Simulation summary

[r2SCAN+rVV10] bare TiN(100), surface Ti atom (bonded to 5 N, and to I of the adsorbate; level with the adsorbate-free surface's top heavy atom; one of 2 alike) beside intact adsorbed SiH2I2, coverage 0.86 per nm² (remark: partly dissociated, with a bond stretched by over 18%): smallest bond length d(Ti–N) = 2.11 angstrom, d_max(Ti–N) = 2.13 angstrom, d(Ti–I_ads) = 2.85 angstrom